Calculated properties

According to rev-vdW-DF2, CO2 adsorbed on Rh(211) precovered with 7.5 O per nm² (1.07 nm² cell) has an intramolecular O–C bond length of the adsorbed species of 1.17 angstrom.